DFT results

According to DD-r2SCAN, the Sn_Hf–Sn_Hf complex in baddeleyite-type HfO₂ (lowest-energy configuration for each charge state) (remark: not checked against measurements) has a relaxation volume (charge -2, Fermi level at the valence band top) of 18.8 Å³, a relaxation volume (charge -2, Fermi level at the conduction band bottom) of 16.3 Å³, a slope of the formation energy with tensile biaxial strain in the (001) plane (charge -2, Fermi level at the valence band top) of -248 meV/% and a slope of the formation energy with tensile strain under uniaxial stress along [100] (charge -2, Fermi level at the valence band top) of -202 meV/%. According to DFT-r2SCAN, the bound P–vacancy pair, with the vacancy on the Ti site, in cubic TiN (Fm3̄m) (P coordinated by 3 N) (remark: rough, from a coarse k-mesh) has a relaxation volume of 1.8 Å³. At the DFT-r2SCAN level, the Mn_Ga–Mg_Ga complex in GaN (lowest-energy configuration for each charge state) (remark: not checked against measurements) shows a relaxation volume (charge +1, Fermi level at the valence band top) of 1.7 Å³, a relaxation volume (charge +1, Fermi level at the conduction band bottom) of 7.4 Å³, a slope of the formation energy with tensile biaxial strain in the (001) plane (charge +1, Fermi level at the valence band top) of -75 meV/% and a slope of the formation energy with tensile strain under uniaxial stress along [100] (charge +1, Fermi level at the valence band top) of -25 meV/%. At the DFT-HSE06 level, the Sn_Ge–S_Ge complex in Ge (lowest-energy configuration for each charge state) shows a relaxation volume (charge +1, Fermi level at the valence band top) of 15.1 Å³, a relaxation volume (charge +1, Fermi level at the conduction band bottom) of 23.2 Å³, a slope of the formation energy with tensile biaxial strain in the (001) plane (charge +1, Fermi level at the valence band top) of -89 meV/%, a slope of the formation energy with tensile strain under uniaxial stress along [110] (charge +1, Fermi level at the valence band top, minimum over orientations) of -56 meV/% and a slope of the formation energy with tensile strain under uniaxial stress along [110] (charge +1, Fermi level at the valence band top, maximum over orientations) of -30 meV/%. At the DFT-HSE06 level, the Va_Si–Cl_C complex in 4H-SiC (lowest-energy configuration for each charge state) (remark: the spin is unsure; not checked against measurements) shows a relaxation volume (charge +1, Fermi level at the valence band top) of 7.5 Å³, a relaxation volume (charge +1, Fermi level at the conduction band bottom) of 7.9 Å³, a slope of the formation energy with tensile biaxial strain in the (001) plane (charge +1, Fermi level at the valence band top) of -224 meV/%, a slope of the formation energy with tensile strain under uniaxial stress along [100] (charge +1, Fermi level at the valence band top, minimum over orientations) of -103 meV/% and a slope of the formation energy with tensile strain under uniaxial stress along [100] (charge +1, Fermi level at the valence band top, maximum over orientations) of -81 meV/%. At the DFT-r2SCAN level, the Mg_Si–B_Si complex in β-Si₃N₄ (P6₃/m) (lowest-energy configuration for each charge state) (remark: not checked against measurements) shows a relaxation volume (charge 0) of 4.8 Å³. According to DD-r2SCAN, the Ga_Zr–F_O complex in monoclinic ZrO₂ (P2₁/c) (lowest-energy configuration for each charge state) (remark: not checked against measurements) has a relaxation volume (charge 0) of -1.0 Å³, a slope of the formation energy with tensile biaxial strain in the (001) plane (charge 0) of 103 meV/% and a slope of the formation energy with tensile strain under uniaxial stress along [100] (charge 0) of 3 meV/%. At the DFT-r2SCAN level, C on O's site next to a vacancy of O in alpha-quartz GeO2 (P3121) (in the lowest form on its migration path) (remark: a rival form or path lies close; not checked against measurements) shows a relaxation volume (charge 0) of -1.5 Å³. At the DFT-HSE06 level, B on Al's site next to Y on Al's site in wurtzite AlN (P63mc) (in its lowest form at each charge) (remark: not checked against measurements) shows a relaxation volume (charge -1, Fermi level at the valence band top) of 8.5 Å³, a relaxation volume (charge -1, Fermi level at the conduction band bottom) of 1.5 Å³, a slope of the formation energy with tensile biaxial strain in the (001) plane (charge -1, Fermi level at the valence band top) of -415 meV/%, a slope of the formation energy with tensile strain under uniaxial stress along [100] (charge -1, Fermi level at the valence band top, minimum over orientations) of -207 meV/% and a slope of the formation energy with tensile strain under uniaxial stress along [100] (charge -1, Fermi level at the valence band top, maximum over orientations) of -28 meV/%. According to DFT-r2SCAN, Cᵢ in cubic BAs (lowest-energy structure on the migration pathway) (remark: not checked against measurements) has a relaxation volume (charge -2, Fermi level at the valence band top) of 11.7 Å³ and a relaxation volume (charge -2, Fermi level at the conduction band bottom) of 13.9 Å³. According to DD-r2SCAN, the Ca_La–Ca_La complex in rhombohedral LaAlO₃ (lowest-energy configuration for each charge state) (remark: rough, as the host's stress is far from linear; not checked against measurements) has a relaxation volume (charge +1, Fermi level at the valence band top) of -2.8 Å³ and a relaxation volume (charge +1, Fermi level at the conduction band bottom) of -4.1 Å³. At the DFT-HSE06 level, the Li_Zn–Li_Zn complex in ZnO (lowest-energy configuration for each charge state) (remark: not checked against measurements) shows a relaxation volume (charge 0) of 2.5 Å³, a slope of the formation energy with tensile biaxial strain in the (001) plane (charge 0) of -16 meV/%, a slope of the formation energy with tensile strain under uniaxial stress along [100] (charge 0, minimum over orientations) of -32 meV/% and a slope of the formation energy with tensile strain under uniaxial stress along [100] (charge 0, maximum over orientations) of 39 meV/%. According to DFT-PBEsol, Ruᵢ in GaP (lowest-energy structure on the migration pathway) (remark: not checked against measurements) has a relaxation volume (charge 0) of 6.1 Å³. According to DFT-r2SCAN, the Va_W–Ga_W complex in W (lowest-energy structure on the migration pathway) (remark: the same calculation in PBEsol missed its lab check) has a relaxation volume of -6.7 Å³. According to DFT-HSE06, Hf on Si's site next to interstitial H in alpha-quartz SiO2 (P3221) (in its lowest form at each charge) (remark: not checked against measurements) has a relaxation volume (charge +1, Fermi level at the valence band top) of 19.8 Å³, a relaxation volume (charge +1, Fermi level at the conduction band bottom) of 36.6 Å³, a slope of the formation energy with tensile biaxial strain in the (001) plane (charge +1, Fermi level at the valence band top) of -71 meV/%, a slope of the formation energy with tensile strain under uniaxial stress along [100] (charge +1, Fermi level at the valence band top, minimum over orientations) of -73 meV/% and a slope of the formation energy with tensile strain under uniaxial stress along [100] (charge +1, Fermi level at the valence band top, maximum over orientations) of 11 meV/%. According to DFT-HSE06, the Fᵢ–La_Ca complex in cubic CaF₂ (Fm3̄m) (lowest-energy configuration for each charge state) (remark: not checked against measurements) has a relaxation volume (charge 0) of 14.2 Å³, a slope of the formation energy with tensile biaxial strain in the (001) plane (charge 0, minimum over orientations) of -120 meV/%, a slope of the formation energy with tensile biaxial strain in the (001) plane (charge 0, maximum over orientations) of -104 meV/%, a slope of the formation energy with tensile strain under uniaxial stress along [110] (charge 0, minimum over orientations) of -31 meV/% and a slope of the formation energy with tensile strain under uniaxial stress along [110] (charge 0, maximum over orientations) of -27 meV/%.